First-principles data

HSE06 run on (110) MnP-type IrSi surface, film 5.6 angstroms in thickness (remark: doubtful: it includes the strain energy of another functional's geometry) finished: surface energy = 2.38 J/m²
optPBE-vdW run on (010) YScTe3 surface in P2_1/m, No. 11, film 6.3 angstroms in thickness (remark: doubtful: it includes the strain energy of another functional's geometry) finished: surface energy = 0.70 J/m²
r²SCAN+SOC run on (010) IrPTe surface in Pca2_1, No. 29, film 12.1 angstroms in thickness (remark: doubtful: it includes the strain energy of another functional's geometry) finished: surface energy = 0.81 J/m²
MACE-MPA-0 (machine-learned potential) run on (100) Cu2SiSSe2 surface in Cmc2_1, No. 36, film 11.4 angstroms in thickness finished: surface energy = 0.14 J/m²
r²SCAN+rVV10 run on (001) CaNiIn2 surface in Cmcm, No. 63, film 7.5 angstroms in thickness (remark: doubtful: it includes the strain energy of another functional's geometry) finished: surface energy = 1.31 J/m²
optB86b-vdW run on SnSeTe in C2/m, (100) surface, 5.8 Å film (remark: doubtful: it includes the strain energy of another functional's geometry) finished: surface energy = 0.21 J/m²
HSE06 run on (010) Ta3O7F surface in Cmmm, No. 65, film 16.0 angstroms in thickness finished: surface energy = 1.22 J/m²
HSE06 run on (10-11) Mg3Au2Ag2 surface in R-3m, No. 166, film 11.7 angstroms in thickness (remark: doubtful: it includes the strain energy of another functional's geometry) finished: surface energy = 1.10 J/m²